With PBEsol, we obtain for the (11-20) surface of Sn2PbSi in R3m (4.5 Å film) a mean nearest-neighbor separation of 2.762 Å, a z<sub>max</sub> − z<sub>min</sub> of the slab's atomic positions of 2.818 Å and a smallest interatomic separation of 2.653 Å.
Calculations on v<sub>Sr</sub><sup>×</sup> in cubic perovskite strontium titanate (35-atom cell) with vdW-DF-cx (remark: doubtful: the moment doesn't fit the electron count, so bands are partly filled on this k-mesh) yield a total spin moment m<sub>s</sub> of the cell of 1.786 μ_B and a maximum site-projected spin moment of 0.108 μ_B.